Computed values

With PET-OMat-S (machine-learned potential), we obtain for Pb2BiTaO6 [Amm2] (-1.5% biaxial strain in the (100) plane) a volume per atom of 18 Å3/atom.
Calculations on Sn2Si5 [No. 160] with PBE yield a volume per atom of 25 Å3/atom.